r2SCAN on HSE06 geometries predicts that Nb on Zr's site next to a vacancy of O in monoclinic ZrO2 (space group P21/c) (charge -1, spin 1, on the O site with 4 Zr at a mean 2.21 Å, about C1 symmetry, nucleus: Nb with 6 O at 2.12 to 2.27 Å, part of the defect and with the most spin) (remark: transition-metal guests' couplings missed their lab check; the orbital term is left out, and may be large; in a test radical the isotropic part was over 25% off the all-electron value) has a dipolar ⁹³Nb hyperfine coupling T (A∥ = A$_{iso}$ + 2T) of 20.7 MHz.